Simulation summary

At the r²SCAN shifted to the HSE06 gap level, CuMgZnF6 in P42nm shows an absorption threshold for vertical transitions at α = 1 μm⁻¹ of 4.49 eV, a calculated absorption onset relative to the band gap of 0.00 eV, an absorption threshold for vertical transitions at α = 10 μm⁻¹ of 6.13 eV, a direct-transition absorption coefficient α(589 nm) of 0.00 per μm and an ideal solar cell efficiency for a 0.5 μm thick absorber with direct absorption only of 0.0 %.